First-principles data

crystal & space group & method & average bond length from F to its 2 closest atoms [Å] & average bond length from Cl to its 2 closest atoms [Å] \\
\hline
Pb$_2$Mg$_2$As$_2$O$_8$ClF & C2 & DFT-HSE06 & 1.896 & 2.304 \\